Calculated properties

Compound & Symmetry & System & Method & Remark & Result \\
\hline
non-crystalline In-Zn oxide of metal composition In:Zn = 1:3 & - & O atom (bonded to 4 Zn; 3.06 Å from the defect) at interstitial H (charge -1; as H on metal; nearest metals Zn at 1.6 Å, In at 1.9 Å, Zn at 2.4 Å, Zn at 3.1 Å and Zn at 3.4 Å) & r2SCAN meta-GGA & such values missed their lab check; a learned potential made the glass; usually not the lowest form at this charge & quadrupole coupling C_Q of ¹⁷O 1.33 MHz; field-gradient asymmetry η 0.49 \\
gas-phase reaction Rh(Me-amd)(CO)$_2$ + Cl$_2$ → Rh(Me-amd)Cl$_2$(CO)$_2$ & - & Me-amd: N,N'-dimethylacetamidinate & PBE0-D3(BJ)//ωB97X-D3(BJ) & the same calculation in ωB97M-V missed its lab check on activation energies; spin-contaminated & activation enthalpy at 298 K (from separated reactants, singlet path) 23.6 kJ/mol \\
HfO2 & Pca21 & Si on Hf's site, net spin 1 μB at charge -1 and 0 μB at charge -2 & DD-r2SCAN + one-dimensional multiphonon theory with HSE06 coupling & such values missed their lab check badly, and real capture can be far faster & direct multiphonon capture cross-section at 300 K (electron capture at charge -1) 8.8e-17 cm² \\
InGaZnO4 & P2/m & Mg on Zn's site next to W on In's site, Ga and Zn ordered in rows, charge +2, spin 1/2, on the In site with 6 O at a mean 2.19 Å, about C1 symmetry, nucleus: Ga with 5 O at 1.85 to 2.11 Å, 3.63 Å from the atom with the most spin & HSE06 hybrid DFT & sensitive to the k-mesh; the isotropic part lacks core polarization & isotropic ⁶⁹Ga hyperfine coupling a 27.6 MHz; axial ⁶⁹Ga hyperfine coupling b (A∥ = a + 2b) 1.42 MHz \\
HCl adsorbed on Ni-terminated δ-Ni2Si(100) (axes b < a < c) precovered with 9.6 SiCl per nm² & - & 1.05 nm² cell & r2SCAN+rVV10//rev-vdW-DF2 & the same calculation in rev-vdW-DF2 missed its lab check on clean surfaces & adsorption energy (negative if bound) -0.22 eV \\
amorphous In-Ga-Zn oxide (In:Ga:Zn = 5:1:3) & - & Zn atom (bonded to 4 O; 3.25 Å from the defect) at an O vacancy (charge +2; the missing O was bonded to 2 In and 1 Ga; nearest metals In at 1.4 Å, In at 2.5 Å, Zn at 2.9 Å, Ga at 3.0 Å and Zn at 3.3 Å) & HSE06 on r2SCAN geometries & such values missed their lab check; a learned potential made the glass; includes a lasting rearrangement of the glass & quadrupole coupling C_Q of ⁶⁷Zn 21.0 MHz \\
beta-Ga$_2$O$_3$ & C2/m & Zn atom occupying a Ga lattice site complexed with an O monovacancy, charge 0, spin 1/2, on the O site with 3 Ga at a mean 1.91 Å and the Ga site with 6 O at a mean 2.00 Å, about C1 symmetry, nucleus: O with 3 Ga at 1.88 to 2.03 Å and 1 Zn at 2.16 Å, 4.27 Å from the atom with the most spin & HSE06 hybrid DFT & this charge is never the stable one & principal ¹⁷O hyperfine value (smallest in size) -16.1 MHz; principal ¹⁷O hyperfine value (middle in size) -16.3 MHz; principal ¹⁷O hyperfine value (largest in size) -22.0 MHz; core-polarization part of the isotropic ¹⁷O hyperfine coupling 1.09 MHz \\
boron adatom on molybdenum (211) & - & - & r2SCAN+rVV10 & this method missed its lab check on barriers; the slab's magnetism may be an artefact & hopping diffusion barrier in the easiest direction 0.873 eV \\
gas-phase abstraction Pt(CH3)2(cod) + O → Pt(CH2)(CH3)(cod) + OH & - & cod: 1,5-cyclooctadiene & PBE0-D3(BJ)//ωB97X-D3(BJ) & the same calculation in ωB97M-V missed its lab check on activation energies & activation enthalpy at 298 K (from separated reactants, triplet path) -19.2 kJ/mol \\
bilayer of SnSSe (S-Sn-Se from the bottom) on SnSSe (Se-Sn-S from the bottom) midway between AcB CbA and AcB AcB stacking & - & stacking notation starts at the bottom, capitals mark anions & DFT-LDA & not checked against measurements & energy relative to AcB CbA stacking 3.67 meV per unit cell; interlayer spacing between the facing atomic planes 2.903 Å \\
c-[CH$_2$CH$_2$CHCHCH$_2$CHCHCH]* + O* → c-[CCHCH$_2$CH$_2$CHCHCH$_2$CH]* + OH* on Pt(111) & - & - & r2SCAN+rVV10//rev-vdW-DF2 & the same calculation in rev-vdW-DF2 missed its lab check & activation barrier from the separately adsorbed reactants 1.68 eV \\
non-crystalline In-Ga oxide of metal composition In:Ga = 1:5 & - & Ga atom (with a share of the trapped electrons; neighbours O at 1.89, 1.95 and 1.97 Å; nearest metal Ga at 2.52 Å; 1.97 Å from the defect) at an O vacancy holding one H (charge -1; as H on metal; the missing O was bonded to 1 In and 2 Ga; nearest metals Ga at 1.3 Å, Ga at 2.0 Å, In at 2.2 Å, Ga at 3.5 Å and Ga at 3.6 Å) & HSE06 on r2SCAN geometries & such values missed their lab check; a learned potential made the glass; metals trap two of the electrons, and in HSE06 such forms are almost never as stable as charge +1; the sign means little, as η is near 1 & quadrupole coupling C_Q of ⁷¹Ga -30.7 MHz; field-gradient asymmetry η 0.91 \\
6-cation-layer unsupported (101) slab of anatase TiO$_2$ (space group I41/amd) & - & bare 2×1 supercell of 39 Å² with 2 Y substituting for Ti and 1 O vacancy, dopants in cation layer 2 from the surface & one-shot HSE06 on r2SCAN+rVV10 orbitals and geometries & not checked against measurements & solution energy (taking up bixbyite Y2O3 and giving off rutile TiO2) 0.909 eV per Y \\
gaseous Mg(OH)(OtBu) & - & name: (tert-butoxo)(hydroxo)magnesium & G0W0@ωB97X-D3(BJ)//ωB97X-D3(BJ) & - & binding energy of occupied level 1 (counted from the highest, with levels of like energy grouped) 9.6 eV \\
non-crystalline Ga-Zn oxide of metal composition Ga:Zn = 1:1 & - & O atom (bonded to 2 Ga and 1 Zn; 3.23 Å from the defect) at an O vacancy (charge 0; the missing O was bonded to 2 Ga and 1 Zn; nearest metals Zn at 1.5 Å, Ga at 1.6 Å, Ga at 2.5 Å, Zn at 3.0 Å and Ga at 3.3 Å) & r2SCAN meta-GGA & such values missed their lab check; a learned potential made the glass & quadrupole coupling C_Q of ¹⁷O 5.90 MHz; field-gradient asymmetry η 0.23 \\
clean Si(100)-p(2×2) surface with asymmetric dimers & - & N atom (bonded to C and Ta) of intact adsorbed Ta(NtBu)(NEt2)3, surface coverage 0.42 nm⁻² & r2SCAN on r2SCAN+rVV10 geometries & at best metastable, as a reacted form is lower & Bader charge of N (ground state) -1.18 e; Bader charge of N (with the core hole, counting its charge) -1.10 e; adsorbate's gain of Bader electrons with the core hole (which overstates the charge transfer) 0.37 \\
HF$_2$⁻-induced splitting of Si(OSiH$_3$)F$_2$-OSiH$_3$ (SiO$_2$ model cluster) at its Si–O bond under aqueous conditions & - & +1 explicit H2O, [etchant] = 1 M, associative route & B3LYP-D4/C-PCM & this method missed its lab check; with so few waters the barrier may be far off & Gibbs energy rise at 25 °C (between the two points that set ωB97M-V's barrier) 48.1 kJ/mol \\
pristine tetragonal SrTiO$_3$(001) with TiO$_2$ termination & - & etch step *TiBr + HBr(g) → *TiBr-Br + H (on 1 O) (HBr splitting its H-Br bond; once the site has reacted with 1 HBr), surface unit cell of 1.21 nm² & r2SCAN+rVV10 & not checked against measurements & adsorption energy before reaction (negative if bound) -0.55 eV \\
tetragonal MgF$_2$ & - & Ir atom occupying a Mg lattice site & G₀W₀@r2SCAN + r2SCAN relaxation energies & spin-orbit coupling matters here, and is left out; less sure for a partly filled d or f shell; an unsure finite-size correction; the host's gap may be too narrow; not converged with the cell's size; not checked against measurements & transition level above valence band (+2/+1) 3.47 eV \\
Hf–N hydrolysis step in wet etching of surface-oxidized hafnium nitride by pure water (HfF$_3$-NHHf(OH)$_3$ cluster) & - & hydrolysis pathway, in pure water, 3 extra water molecules treated explicitly & PBE0-D3(BJ)/SMD//B3LYP-D4 & this method missed its lab check; the metal has fewer neighbors than in many solids, so may react far more easily than its film; the metal may hold too few waters; ωB97M-V's barriers on metals are below measured ones; forms with a further bridge, which can be much lower, were left out & Gibbs energy barrier at 25 °C (largest rise from the reactants or any minimum reached first) 56.1 kJ/mol; log10 of the Eyring rate per bond in s⁻¹ (25 °C, in pure water) 3.0 \\
anatase TiO2 & I41/amd & N on O's site, net spin 1 μB at charge +6 and 0 μB at charge +5, in a metastable form at charge +6 & DD-r2SCAN & it has rearranged away from the named sites; one charge is never the lowest (negative U); an unsure charge correction; the host itself traps this carrier about as well & transition level above valence band (+6/+5) 0.64 eV; transition level below conduction band (+6/+5) 3.33 eV \\
In-Ga-Zn oxide (amorphous, 3:1:2 metal atomic ratio) & - & In atom (bonded to 6 O; 3.85 Å from the defect) at an O vacancy holding one H (charge -1; as H on metal; the missing O was bonded to 1 In and 3 Zn; nearest metals Zn at 1.7 Å, Zn at 1.9 Å, In at 2.0 Å, Zn at 2.1 Å and Zn at 3.3 Å) & r2SCAN meta-GGA & not checked against measurements; a learned potential made the glass; it may ionize in a larger cell; metals trap two of the electrons, and in HSE06 such forms are almost never as stable as charge +1; without the cell's charged background, about 0.2 eV higher per unit of positive charge; with the core hole its sign may differ & initial-state In 1s binding-energy shift (relative to its element's mean in the defect-free film) 0.37 eV; initial-state In 1s binding-energy shift (relative to the same atom without the defect) 0.04 eV \\
sapphire (Al$_2$O$_3$) & - & Ca atom occupying an Al lattice site complexed with a Zr atom occupying an Al lattice site, charge +2, spin 1, about C1 symmetry, nucleus: O with 3 Al at 1.87 to 1.94 Å, 1 O at 2.13 Å and 1 Ca at 2.14 Å, 2.13 Å from the atom with the most spin & PBEsol on HSE06 geometries & - & isotropic ¹⁷O hyperfine coupling a -22.3 MHz; axial ¹⁷O hyperfine coupling b (A∥ = a + 2b) -29.9 MHz; quadrupole coupling eQVzz/h of ¹⁷O -5.06 MHz; net spin on the atom (in its Voronoi cell) 0.371 electrons \\
amorphous In-Zn oxide (In:Zn = 2:1) & - & O atom (bonded to 2 In and 2 Zn; 2.65 Å from the defect) at an O vacancy (charge 0; the missing O was bonded to 3 In and 1 Zn; nearest metals In at 1.2 Å, In at 2.2 Å, In at 2.4 Å, Zn at 2.6 Å and In at 3.6 Å) & LAK on r2SCAN geometries & such values missed their lab check; a learned potential made the glass; it may ionize in a larger cell & quadrupole coupling C_Q of ¹⁷O 2.42 MHz \\
w-AlN & - & Y atom occupying an Al lattice site complexed with a N interstitial, charge -1, atom: Y with 6 N at 2.18 to 2.83 Å, part of the defect & r2SCAN meta-GGA & - & Bader charge of Y (ground state) 1.93 e \\
Si vacancy with added H near the interface of HfO$_2$ on Si(001) & - & depth 3.1 Å in the Si, upper (001) face against HfO$_2$, interface 1 & HSE06 hybrid DFT & one site in one model; the passivant doesn't stay bonded at the defect; the defect moves or rebonds away from this site; its depth differs with its charge; this method missed its lab check & isotropic Si-29 hyperfine coupling of the atom with the most spin (charge state +2) -446.0 MHz \\
Cl$_2$ adsorbate on a clean bixbyite Y$_2$O$_3$(111) slab & - & molecular adsorption, coverage 0.52 nm⁻² & r2SCAN+rVV10 & at best metastable, as a reacted form is lower in r2SCAN+rVV10 & net Bader charge on the adsorbate -0.37 e; vacuum level shift on adsorption 0.59 eV \\
In-Ga-Zn oxide (amorphous, 2:3:1 metal atomic ratio) & - & O atom (bonded to 2 Ga and 1 Zn; 3.06 Å from the defect) at an O vacancy with one H 3.9 Å away (charge -1; as H on metal; the missing O was bonded to 1 In, 2 Ga and 1 Zn; the metals nearest to the vacant site are Zn at 1.5 Å, Ga at 1.8 Å, Ga at 2.1 Å, Zn at 2.6 Å and In at 3.6 Å) & r2SCAN meta-GGA & such values missed their lab check; a learned potential made the glass; metals trap two of the electrons, and in HSE06 such forms are almost never as stable as charge +1 & quadrupole coupling C_Q of ¹⁷O 5.10 MHz; field-gradient asymmetry η 0.38 \\
As vacancy near the interface of In$_{0.5}$Al$_{0.5}$As strained in-plane to the In$_{0.5}$Ga$_{0.5}$As(001) lattice & - & 5.1 Å into the In0.5Al0.5As from interface 1, at a site bonded to 2 Al + 2 In, Fermi level at the VBM of In0.5Ga0.5As, against grey As & HSE06 hybrid DFT & one site in one model; not checked against measurements & formation energy (charge +1) 2.59 eV; formation energy (charge 0) 3.43 eV; formation energy (charge -1) 4.09 eV \\
bare Ge(100), with buckled dimers (p(2×2)) & - & surface Ge atom (bonded to 3 Ge, and to Ga of the adsorbate; 0.2 Å below the adsorbate-free surface's top heavy atom) beside intact adsorbed GaMe3, coverage 0.78 per nm² & PBEsol ΔSCF on r2SCAN+rVV10 geometries & its lab check passed, but had no case like this; a 3p hole stands in for the 3d one; at best metastable, as a reacted form is lower & core-level Ge 3d5/2 binding energy (from the vacuum level of the adsorbate-free surface, calibrated to one measured line) 33.40 eV; core-level Ge 3d5/2 binding-energy shift (relative to the substrate's own line) -0.42 eV \\
Cu on In's site near the interface of amorphous HfO2 on amorphous In2O3 & - & 3.2 Å into the amorphous In2O3 from interface 1 & r2SCAN meta-GGA & one site in one model; the glass itself may hold the carrier; includes a wider rearrangement of the stack; involves a charge at which the stack's own anions bond to each other & transition level above valence band of amorphous In2O3 (+2/0) 0.54 eV; transition level above valence band of amorphous In2O3 (+1/-1) 0.57 eV \\
interstitial Cl near the a-HfO$_2$/a-InGaZn$_4$O$_7$ interface & - & 3.2 Å into the amorphous InGaZn4O7 from interface 2, bonded to 3 Hf + 1 In + 1 Zn at charge +3, bonded to 2 Zn at charge -1, Fermi level at the VBM of amorphous InGaZn4O7, against Cl2 molecules & HSE06 hybrid DFT & one site in one model; includes a wider rearrangement of the stack; not converged with the cell's size; its depth differs with its charge; not checked against measurements & formation energy (charge +3) -1.08 eV; formation energy (charge +2) -0.57 eV \\